- C₁₀H₁₂N₂NiO₆S₂ (P-1): r²SCAN+rVV10 B0 29 GPa
- C₁₀H₁₆CdN₂O₄S₄ (P-1): r²SCAN+rVV10 average Bader volume per N atom 18.8 Å3, average Bader volume per H atom 6.2 Å3, average Bader volume per Cd atom 15.3 Å3, average Bader volume per C atom 9.2 Å3, average Bader volume per O atom 17.8 Å3, average Bader volume per S atom 18.2 Å3
- Cs₂SrPbBr₆ (P4/mmm): r²SCAN+rVV10 in-plane (ab) hole effective mass 0.20 mₑ, mh* along c 2.0 mₑ
- Cs3Li2F6 (I4/mmm): r2SCAN meta-GGA electric field gradient Vzz at Li -0.03 ×10²¹ V/m²
- K₂CoS₂ (Ibam): r²SCAN+rVV10 single-crystal elastic constant C11 47.0 GPa, single-crystal elastic constant C12 23.5 GPa, single-crystal elastic constant C13 20.3 GPa, single-crystal elastic constant C22 58.6 GPa, single-crystal elastic constant C23 13.0 GPa, single-crystal elastic constant C33 66.2 GPa
- Cs₃RhBr₆ (C2/m): r²SCAN + SOC spin-splitting energy ΔE (VB) 0.00 meV, VB spin-splitting coefficient α 0.00 eV Å, spin-orbit-induced spin splitting in the conduction band 0.00 meV, conduction-band spin-splitting coefficient α 0.00 eV Å
- Cu₅AgAl₆ (P2/m): r2SCAN meta-GGA average Bader volume per Cu atom 16.6 Å3, average Bader volume per Ag atom 21.2 Å3, average Bader volume per Al atom 9.8 Å3
- Ba₃Ag₂Au₄ (C2/m): r2SCAN meta-GGA ε2^inter(3 eV) 5.1, ε2^inter(5 eV) 4.8
- YbNb(BO3)2 (R-3): r2SCAN meta-GGA ytterbium 5d occupation number per atom 0.9, normalized first moment of the occupied Yb 5d projected density of states about EF -6.82 eV, ytterbium 4f occupation number per atom 13.5, normalized first moment of the occupied Yb 4f projected density of states about EF -0.89 eV, niobium 4d occupation number per atom 2.9, normalized first moment of the occupied Nb 4d projected density of states about EF -4.43 eV
- Ac₂GeTe (R-3m): r²SCAN+rVV10 total DOS at the Fermi energy calculated with SOC 0.05 per eV per atom
- ScPdZn₂ (Cmcm): r2SCAN meta-GGA ratio of absorption cross-section to particle volume for a small sphere suspended in water at wavelengths of 400 to 700 nm 21 μm²/μm³, ratio of absorption cross-section to particle volume for a small sphere suspended in water at wavelengths of 700 to 1350 nm 4.8 μm²/μm³
- Sc₂Ru₁₂Si₇ (P-6): r2SCAN meta-GGA scandium 3d occupation number per atom 1.7, normalized first moment of the occupied Sc 3d projected density of states about EF -1.95 eV, ruthenium 4d occupation number per atom 7.4, normalized first moment of the occupied Ru 4d projected density of states about EF -2.62 eV, silicon 3p occupation number per atom 2.7, normalized first moment of the occupied Si 3p projected density of states about EF -3.96 eV
- SrRh₂Sb₂ (I4/mmm): r2SCAN meta-GGA ε2^inter(0.5 eV) 45, ε2^inter(0.75 eV) 29, ε2^inter(1 eV) 16, ε2^inter(1.25 eV) 14, ε2^inter(1.5 eV) 14, ε2^inter(2 eV) 14
- NiS₂O₆ (R3): r²SCAN+U+rVV10 single-crystal elastic constant C11 96.8 GPa, single-crystal elastic constant C12 18.6 GPa, single-crystal elastic constant C13 1.4 GPa, single-crystal elastic constant C33 42.5 GPa, single-crystal elastic constant C44 6.5 GPa, single-crystal elastic constant C14 -0.8 GPa
- LaSiAs₃ (Pbca): r2SCAN meta-GGA arsenic 4p occupation number per atom 3.6, normalized first moment of the occupied As 4p projected density of states about EF -2.31 eV
- Ba₂RhCu₂ (R-3m): r²SCAN+rVV10 plasma energy ħω_p 3.01 eV, √⟨v_F²⟩ 3.75 ×10⁵ m/s, resistivity–mean free path product (ρλ) 22.0 ×10⁻¹⁶ Ω m², minimum plasma frequency 2.95 eV, max. plasma freq. 3.14 eV, resistivity–mean free path product along the best axis 19.3 ×10⁻¹⁶ Ω m²